At the LDA level, SrCaCuGa (Amm2) shows a cell volume per atom of 25.2 Å3/atom.
At the r2SCAN level, CuAgCl2 (P-4m2) shows a heat of formation of -0.56 eV/atom.